* Mg2H2O3 (P-3m1, trigonal), 2D slab, 2 layers thick: PBE+D3(BJ) distance between the outermost atomic planes 13.73 Å, mean interlayer distance 7.267 Å
* Al5P3As2(11-20) (R3m, rhombohedral), slab thickness = 5.9 Å: PET-OMat-S+D3(BJ) (machine-learned potential) surface energy γ 1.09 J m⁻²
* rutile germanium dioxide(110) (P42/mnm, tetragonal), slab thickness = 6.3 Å: DFT (PBEsol) calculated minimum direct band gap 1.614 eV; vs experiment: bulk GeO2 (rutile, P42/mnm): optical gap 5.35 eV (direct-allowed transition)
* TaSiC2 (P3m1, trigonal), substitutional nitrogen on the carbon site (next to 4 Ta), sublattice concentration 1/16: DFT (PBEsol) DOS near EF (about ±0.4 eV) 0.272 states/eV per atom
* titanium monosulfide(11-20) (P-6m2, hexagonal), slab thickness = 9.6 Å: PW91 DOS near EF (about ±0.2 eV) 0.872 states/eV per atom
* Pb2STe (C2/m, monoclinic): DFT (PBEsol) E_form -0.43 eV/atom
* copper(110), slab thickness = 3.8 Å: CHGNet 0.3.0 (machine-learned potential) surface energy γ 1.20 J m⁻²; vs experiment: Cu (Fm-3m): mean surface energy 1.72 J/m² (polycrystal)
* PbSnSTe (R3m, rhombohedral), substitutional chlorine on the tellurium site, 14.3% Cl-doped: DFT (PBE) unit cell dimension a 4.396 Å, c-axis length 21.67 Å, average distance from the dopant site to its 6 nearest neighbors 3.272 Å, volume change per atom 0.527 %
* zirconium hafnium nitride ZrHfN2 (P4/mmm, tetragonal), (110) slab, slab thickness = 11.3 Å: DFT (PBEsol) work function 2.36 eV
* YCI (C2/m, monoclinic), 2D slab, 2 layers thick: optB88-vdW work function 4.42 eV
* Ga5In2P5As2 (R3m, rhombohedral): DFT (PBE) Hill-averaged shear modulus GH 40.59 GPa, polycrystalline Young's modulus (Hill) 101.0 GPa, elastic stiffness coefficient c11 124.8 GPa, elastic stiffness coefficient c12 37.86 GPa
* indium gallium nitride InGa2N3 (P3m1, trigonal), substitutional aluminum on the indium site (site 2 of 2), sublattice concentration 1/6: DFT (PBE) substitution energy -3.53 eV
* Zn2SSe (P3m1, trigonal), neutral sulfur-site vacancy, 36-atom cell, chemical potentials of the pure elements: PET-OMat-S (machine-learned potential) E_f 3.62 eV
* silica (Imma, orthorhombic), neutral oxygen-site vacancy (site 2 of 3), calculated in a cell of 36 atoms: DFT (PBE) mean outward relaxation of the nearest neighbours around the defect -0.301 Å, displacement d_max of the most displaced host atom 0.307 Å
* intermetallic LuYOsAg(110) (F-43m, cubic), slab thickness = 7.2 Å: PET-MAD-S 1.6 (machine-learned potential) surface energy γ 1.43 J m⁻²
* stannite Cu2ZnGeS4 (I-42m), neutral S vacancy, 32-atom cell: DFT (PBEsol) calculated largest Eg near the Fermi energy 0.509 eV, calculated HOMO-LUMO energy gap ΔEHL 0.509 eV; vs experiment: undoped Cu2ZnGeS4 (stannite, I-42m): band gap 2.25 eV (300 K, direct)